Q: What does optB88-vdW//r2SCAN+rVV10 give for the reaction O-H* + Hf(OiPr)4 → O-Hf(OiPr)3* + iPrOH (Hf(OiPr)4 = tetraisopropoxohafnium) at a full inhibitor layer of bis(dimethylamino)dimethylsilane (bound by SiMe2(NMe2)2 + H* → SiC4H12N* + C2H7N; 1.7 per nm²) on amorphous HfO2 surface with an OH density of 6.7 nm⁻² (lateral cell area: 1.19 nm²) (remark: not checked against measurements; a surface atom is drawn up, over an unknown barrier; one patch of a glass that a learned potential made; the top may be a constrained point on the way into the layer)?
A: The TS energy relative to separated reactants is -0.09 eV and the ΔE_TS, inhibited minus uninhibited surface, each at its best site is 2.50 eV.

Q: What does r2SCAN+rVV10 give for the reaction Ru(tmm)(CO)3 → Ru(tmm)(CO)2* + CO (Ru(tmm)(CO)3 = tricarbonyl(trimethylenemethane)ruthenium) at a full inhibitor layer of 1,3-diisopropylimidazol-2-ylidene (bound by IiPr + H* → C9H17N2*; 0.7 per nm²) on amorphous SiO2 surface with an OH density of 4.1 nm⁻² (lateral cell area: 1.45 nm²) (remark: not checked against measurements; an unconfirmed saddle; one patch of a glass that a learned potential made; the slab has a lower form)?
A: The TS energy relative to separated reactants is 1.08 eV, the transition-state energy relative to the adsorbed state is 1.75 eV and the ΔE_TS, inhibited minus uninhibited surface, each at its best site is 0.04 eV.

Task: estimate the rev-vdW-DF2//r2SCAN+rVV10 result for the reaction SiH3(NiPr2) → SiH3* + NiPr2* (SiH3(NiPr2) = (diisopropylamino)silane) at a full inhibitor layer of butanethiol (bound by BuSH → C4H9S* + ½ H2; 6.1 per nm²) on clean (110) surface of tungsten (lateral cell area: 1.48 nm²) (remark: not checked against measurements; from a constrained structure, not a true saddle; the inhibitors move aside, over an unknown barrier).
Answer: TS energy relative to separated reactants 6.75 eV, transition-state energy relative to the adsorbed state 7.10 eV and ΔE_TS, inhibited minus uninhibited surface, each at its best site 9.36 eV

Q: What does rev-vdW-DF2//r2SCAN+rVV10 give for the reaction Mo(CO)6 → Mo(CO)5* + CO* at a full inhibitor layer of butanethiol (bound by BuSH → C4H9S* + ½ H2; 5.6 per nm²), less one molecule per cell, on pristine TiN(100) (lateral cell area: 1.78 nm²) (remark: not checked against measurements; a structure isn't fully relaxed; from a constrained structure, not a true saddle; the reference layer relaxed to a lower form)?
A: The TS energy relative to separated reactants is 2.55 eV, the transition-state energy relative to the adsorbed state is 2.86 eV and the ΔE_TS, inhibited minus uninhibited surface, each at its best site is 3.12 eV.

Task: estimate the rev-vdW-DF2//r2SCAN+rVV10 result for the reaction [C6H4FN]H* + Ru(EtCp)2 → [C6H4FN]Ru(EtCp)* + EtCpH (Ru(EtCp)2 = bis(ethylcyclopentadienyl)ruthenium) at a full inhibitor layer of FC6H4NH2 (bound by FC6H4NH2 → C6H5NF* + ½ H2; 2.5 per nm²) on clean (0001) surface of ruthenium (lateral cell area: 1.57 nm²) (remark: not checked against measurements).
Answer: TS energy relative to separated reactants 2.01 eV, transition-state energy relative to the adsorbed state 2.76 eV, ΔE_rxn (separated reactants → adsorbed products) 1.42 eV and net reaction energy with reactants and products at infinite separation 0.63 eV

Q: What does RPBE//r2SCAN+rVV10 give for the reaction MoO2Br2 → MoO2Br* + Br* on disordered RuO2 layer on Ru(0001), with 3.8 OH per nm² (a model of ruthenium's native oxide) (1.57 nm² cell) (remark: r2SCAN+rVV10 missed its lab check on barriers; its electronic state is in doubt; one patch of a glass that a learned potential made; the saddle may be that of another motion)?
A: The TS energy relative to separated reactants is 0.75 eV.

Q: What does r2SCAN+rVV10 give for the reaction [C4H3S]* + HfCp(NMe2)3 → NMe2* + [C4H3S]Hf(C5H5)(NMe2)2* (HfCp(NMe2)3 = (cyclopentadienyl)tris(dimethylamido)hafnium) at a full inhibitor layer of thiophene (bound by thiophene → C4H3S* + ½ H2; 4.7 per nm²), less one molecule per cell, on clean (111) surface of copper (lateral cell area: 1.48 nm²) (remark: not checked against measurements; from a constrained structure, not a true saddle)?
A: The TS energy relative to separated reactants is 1.74 eV and the transition-state energy relative to the adsorbed state is 2.58 eV.

Q: What does rev-vdW-DF2//r2SCAN+rVV10 give for the reaction Ru(tmm)(CO)3 → C7H5O3Ru* + H* (by C-H scission, and then H2O leaves to the gas; Ru(tmm)(CO)3 = tricarbonyl(trimethylenemethane)ruthenium) at a full inhibitor layer of butylphosphonic acid (bound by BuPO3H2 → PC4H10O3* + H*; 2.8 per nm²) on (0001) surface of wurtzite CoO bearing 5.7 bridging OH groups per square nanometre, representing cobalt native oxide (lateral cell area: 1.40 nm²) (remark: not checked against measurements; from a constrained structure, not a true saddle; the highest top is that of the by-product's leaving; this method nearly closes the oxide's gap)?
A: The TS energy relative to separated reactants is 2.43 eV, the transition-state energy relative to the adsorbed state is 2.95 eV and the energy of an earlier top, at which the bonds change (relative to the separated reactants) is 1.87 eV.